First-principles data

GeSb2Te4 [R3m], sheet, 1 layer by r²SCAN+rVV10 (remark: doubtful: two programs disagree under rev-vdW-DF2) -> cleavage energy Ecl 0.33 J/m^2
Ge₂SSe [Pmc2₁, orthorhombic], two-dimensional structure, layer count 2 by LDA -> cleavage energy Ecl 0.52 J/m^2
CoSI [C2/m, monoclinic], two-dimensional structure, 1 monolayer by r²SCAN+rVV10 -> cleavage energy Ecl 0.30 J/m^2
ThOI₂ [R3m, rhombohedral], two-dimensional structure, 1 monolayer by r²SCAN+D3(BJ) -> cleavage energy Ecl 0.25 J/m^2
InGaTe₂ (indium gallium telluride) [P3̄m1, trigonal], two-dimensional structure, layer count 2 by HSE06+D3 -> cleavage energy Ecl 0.18 J/m^2
Zr₃S₅Te [P31m, trigonal], two-dimensional structure, 1 monolayer by r²SCAN+D3(BJ) -> cleavage energy Ecl 0.30 J/m^2
MoTlOCl₄ [C2, monoclinic], two-dimensional structure, 1 monolayer by rVV10 -> cleavage energy Ecl 0.29 J/m^2
ThSe₂Cl₂ [C2/m, monoclinic], two-dimensional structure, layer count 2 by PET-MAD-S 1.6+D3(BJ) (machine-learned potential) -> cleavage energy Ecl 0.25 J/m^2
SbS₂ [C2/m, monoclinic], two-dimensional structure, layer count 2 by HSE06+D3 -> cleavage energy Ecl 0.39 J/m^2
CdAt₂ [R3̄m, rhombohedral], two-dimensional structure, layer count 3 by HSE06+D3 -> cleavage energy Ecl 0.15 J/m^2
CaBi₂S₄ (calcium bismuth sulfide) [R3̄m, rhombohedral], two-dimensional structure, 1 monolayer by vdW-DF2 -> cleavage energy Ecl 0.25 J/m^2
SbSe [C2/m], sheet, 1 layer by r²SCAN+D3(BJ) -> cleavage energy Ecl 0.38 J/m^2